First-principles data

Na₂ZnTaO₄ (P6̄m2), neutral vacant Ta site, 32-atom cell, from the pure elements by r2SCAN => E_f 3.49 eV
SbNbS₄, atomically thin sheet by HSE06 => calculated band-gap energy 0.00 eV